Calculated properties

Formula	Case	Theory	Remark	Result
a-SiO2 (4.1 OH/nm²)	C atom (in C11H24HfN3; bonded to 3 H and N; one of 6 alike) of reacted HfCp(NMe2)3 (turned into C11H24HfN3 (with H from the slab, on O)), adsorbed at a surface density of 0.69 × 10¹⁴ per cm²	r2SCAN ΔSCF on r2SCAN+rVV10 geometries	its lab check passed, but had no case like this; one small patch, and a learned potential made the glass; the surface is metastable, as it has a lower form; other products may be lower	core-level C 1s binding energy (from the vacuum level of the adsorbate-free surface, calibrated to one measured line) 290.43 eV
a-Al2O3 (7.2 OH/nm²)	C atom (bonded to H, 2 C and Ru; one of 5 alike) of intact adsorbed RuCpEt(CO)2, adsorbed at a surface density of 0.90 × 10¹⁴ per cm²	HSE06 ΔSCF on r2SCAN+rVV10 geometries	its lab check passed, but had no case like this; one small patch, and a learned potential made the glass; the surface is metastable, as it has a lower form	core-level C 1s binding energy (from the vacuum level of the adsorbate-free surface, calibrated to one measured line) 290.37 eV
0.25 ML O(hcp)/Ru(0001)-(2×2)	C atom (in C5O5W; bonded to O and W, and to 3 Ru of the surface; one of 2 alike) of reacted W(CO)6 (split into C5O5W (on Ru) and CO (on Ru)), adsorbed at a surface density of 0.99 × 10¹⁴ per cm²	r2SCAN ΔSCF on r2SCAN+rVV10 geometries	its lab check passed, but had no case like this; other products may be lower	core-level C 1s binding energy (from the Fermi level, calibrated to one measured line) 285.38 eV
Mo(110)-(2×1) with 0.5 ML of O in threefold hollow sites	C atom (bonded to O and Mo; one of 5 alike) of intact adsorbed Mo(CO)6, adsorbed at a surface density of 0.89 × 10¹⁴ per cm²	r2SCAN ΔSCF on r2SCAN+rVV10 geometries	its lab check passed, but had no case like this; at best metastable, as a reacted form is lower	core-level C 1s binding energy (from the Fermi level, calibrated to one measured line) 286.16 eV
OH-terminated m-HfO2(-111) (terminal OH: 2.3 nm⁻², bridging OH: 2.3 nm⁻²)	C atom (in C2H7N, which has no bond to the surface; bonded to 3 H and N; one of 2 alike) of reacted Zr(NMe2)4 (split into C6H18N3Zr (on Hf and O) and C2H7N (with H from the slab, with no bond to the surface)), adsorbed at a surface density of 0.76 × 10¹⁴ per cm²	r2SCAN ΔSCF on r2SCAN+rVV10 geometries	its lab check passed, but had no case like this; other products may be lower	core-level C 1s binding energy (from the vacuum level of the adsorbate-free surface, calibrated to one measured line) 290.76 eV
Si(100)-(2×1), with one OH and one H on each dimer, and every OH on the same side of the row	C atom (in C2H4; bonded to 2 H and C, and to Si of the surface; one of 2 alike) of reacted C2H4 (inserted into a surface Si-Si bond), coverage 0.85 per nm²	PBEsol ΔSCF on r2SCAN+rVV10 geometries	other products may be lower	core-level C 1s binding energy (from the vacuum level of the adsorbate-free surface, calibrated to one measured line) 288.62 eV